compound; symmetry; case; method; remark; computed E_g [eV]; measured
SrLi2SiTe4; I-42m; -; HSE06 hybrid DFT; -; 1.3; -
AgPd2Sb; P4/mmm; -; HSE06 hybrid DFT; -; 0.0; -
Ga2B2N3P; R3m; -; rev-vdW-DF2; -; 0.0; -
CI3F; Pnma; on the lattice of CBr3F; HSE06+D3(BJ); -; 2.4; -
LiHf2Cl6; P-31m; at 2 GPa; HSE06 hybrid DFT; -; 0.0; -
LiLuRhSb; F-43m; -; HLE16; -; 0.3; -
VTl2F4; I4/mmm; -3% biaxial strain in the (110) plane; HSE06 hybrid DFT; -; 1.3; -
CoCaF5; Immm; -; DFT (PBEsol); doubtful: it relaxed to a cell whose proportions differ from the given one's by over 8%; 0.1; -
SnSc4Se3; Cmmm; on the lattice of Sc4GeSe3; HSE06 hybrid DFT; -; 0.0; -
GaZnF5; Immm; +3% uniaxial strain along [100], other dimensions held; HSE06 hybrid DFT; -; 6.3; -
Bi3SbSeTe5; R3m; at 0.5 GPa; HSE06+D3; -; 0.7; -
CrRbSe2; R-3m; -; HSE06 hybrid DFT; -; 1.8; -
In4PAsSb2; C2; -; r2SCANh; -; 0.6; -
CaSeO3 (calcium selenite); P21/c; +1.5% biaxial strain in the (010) plane; r2SCANh; -; 5.5; -
HfGe2 (hafnium digermanide); P6/mmm; -; WC; -; 0.0; HfGe2 (Cmcm): band gap 0 eV (a metal, no gap)
octafluoronaphthalene (C10F8); -; -; DSH; -; 6.0; -